First-principles data

CH2C(C)CO/Ru(10-15); RPBE//rev-vdW-DF2 (remark: the same calculation in rev-vdW-DF2 missed its lab check); formation energy (against CH4(g), H2O(g) and H2(g)) 5.63 eV
H interstitial near the amorphous HfO2/amorphous InGaZn4O7 interface, 1.8 Å into the amorphous HfO2 from interface 1, bonded to 1 O at charge +1, bonded to 1 Ga + 1 Zn at charge -1, Fermi level at the VBM of amorphous InGaZn4O7, against H2 molecules; DFT-r2SCAN (remark: one site in one model; not checked against measurements); formation energy (charge +1) -1.94 eV
amorphous InGaZnO4 with one O atom replaced by N, mean over sites, Fermi level at the conduction band minimum, against ½N2 and ½O2; HSE06 (relaxed in HSE06) (remark: a learned potential made the glass; not checked against measurements, and a related check on crystals missed); formation energy (charge +1) 5.75 eV; formation energy (charge 0) 4.71 eV; formation energy (charge -1) 3.84 eV
MoHBr3/Mo(110); optB88-vdW//rev-vdW-DF2 (remark: the same calculation in rev-vdW-DF2 missed its lab check; some starts fell apart, so it may be short-lived); formation energy (against Mo(s), HBr(g) and H2(g)) -5.98 eV
H at an interstitial site near the interface between (001)-oriented silicon and its SiO2 overlayer in model 2, 0.1 Å into the Si from interface 2, bonded to 2 Si at charge +1, bonded to 1 Si at charge -1, Fermi level at the VBM of Si, against H2 molecules; DFT-HSE06 (remark: one site in one model; not checked against measurements); formation energy (charge +1) 0.28 eV; formation energy (charge 0) 0.92 eV; formation energy (charge -1) 2.10 eV
Al(CH3)2ClI adsorbed on Al-terminated θ-CuAl2(001) precovered with 8.2 Cl per nm², 1.46 nm² cell; r2SCAN+rVV10//rev-vdW-DF2 (remark: the same calculation in rev-vdW-DF2 missed its lab check on clean surfaces; the surface itself rearranges; the layer rearranges into a higher form than its reference, and a lower one may exist); formation energy (against Al(s), CH4(g), HCl(g), HI(g) and H2(g)) -1.26 eV; change in adsorption energy from the clean surface (positive if weaker) 1.56 eV
WCp adsorbed on W(110); rev-vdW-DF2 (remark: this method missed its lab check); formation energy (against W(s), CH4(g) and H2(g)) 4.87 eV
N_O in amorphous In-Ga-Zn-O (In:Ga:Zn = 3:1:1), at an O site originally bonded to In at 2.12 Å, In at 2.24 Å, In at 2.34 Å, In at 2.37 Å, Fermi level at the conduction band minimum, against ½N2 and ½O2; HSE06 (relaxed in HSE06) (remark: a learned potential made the glass; not checked against measurements, and a related check on crystals missed; one site in one model; includes a lasting rearrangement of the glass); formation energy (charge +1) 4.81 eV
F on O's site in amorphous Ga-Zn oxide (Ga:Zn = 2:1), at an O site originally bonded to Ga at 1.85 Å, Ga at 1.90 Å, Ga at 1.90 Å, Fermi level at the conduction band minimum, against ½F2 and ½O2; HISS (remark: a learned potential made the glass; not checked against measurements; one site in one model); formation energy (charge +1) 0.57 eV; formation energy (charge -1) 0.07 eV
atomic H adsorbed on Si-terminated C54-TiSi2(111) precovered with 17.6 Ti per nm², 1.36 nm² cell; rev-vdW-DF2 (remark: this method missed its lab check on clean surfaces; the program warned about an electronic state); formation energy (against H2(g)) -0.91 eV; change in adsorption energy from the clean surface (positive if weaker) -0.65 eV
Co(cyclo[C(CHCH3)CHCHCHCH])(EtCp) adsorbed on Co(0001); RPBE//rev-vdW-DF2 (remark: the same calculation in rev-vdW-DF2 missed its lab check); formation energy (against Co(s), CH4(g) and H2(g)) 18.26 eV
interstitial H near the interface of amorphous HfO2 on amorphous InGa3Zn2O8, 1.2 Å into the amorphous InGa3Zn2O8 from interface 2, bonded to 1 O at charge +1, bonded to 2 Zn at charge -1, Fermi level at the VBM of amorphous InGa3Zn2O8, against H2 molecules; DFT-HSE06 (remark: one site in one model; not checked against measurements); formation energy (charge +1) -3.25 eV
amorphous Ga2O3 with one O atom replaced by Cl, at an O site originally bonded to Ga at 1.83 Å, Ga at 1.91 Å, Ga at 1.92 Å, Fermi level at the conduction band minimum, against ½Cl2 and ½O2; DD-PBE0 (remark: a learned potential made the glass; not checked against measurements; one site in one model); formation energy (charge +1) 3.74 eV
H interstitial near the amorphous Hf0.5Zr0.5O2/amorphous SiO2 interface, 1.3 Å into the amorphous SiO2 from interface 1, bonded to 1 O at charge +1, bonded to 1 Si at charge -1, Fermi level at the VBM of amorphous Hf0.5Zr0.5O2, against H2 molecules; DFT-HSE06 (remark: one site in one model; the H stays a proton, with its electrons on the stack's own atoms; not checked against measurements); formation energy (charge 0) 1.86 eV
SiClCH3 adsorbed on the Si-terminated TiSi(210) surface (b < c < a); r2SCAN+rVV10//rev-vdW-DF2 (remark: the same calculation in rev-vdW-DF2 missed its lab check); formation energy (against CH4(g), SiH4(g), HCl(g) and H2(g)) -1.41 eV
atomic H adsorbed on Ni/Si-terminated NiSi(111) precovered with 1.9 acac per nm², 1.54 nm² cell, acac: acetylacetonate; r2SCAN+rVV10//rev-vdW-DF2 (remark: the same calculation in rev-vdW-DF2 missed its lab check on clean surfaces); formation energy (against H2(g)) -0.71 eV